DFT results

HSE06 (partly with r2SCAN force constants) + T-matrix and Boltzmann transport run on alpha-Ga2O3 (R-3c), W on Ga's site, charge +3, no free-carrier scattering, 1e20 defects/cm³, averaged over directions (remark: the same calculation in r2SCAN missed its lab check on dopants that give free carriers; the defect's scattering is probably a little low) finished: lattice thermal conductivity κL at 300 K including only the force-constant perturbation of the defect = 12.4 W m⁻¹ K⁻¹